When the reaction Ru(EtCp)2* + O* → Ru(EtCp)* + cyclo[C(CH2CH3)CHCH(O)CHCH]* on Ru(10-11) is calculated with rev-vdW-DF2 (remark: this method missed its lab check; only an estimate, as no saddle converged), the activation barrier from the separately adsorbed reactants is 1.69 eV.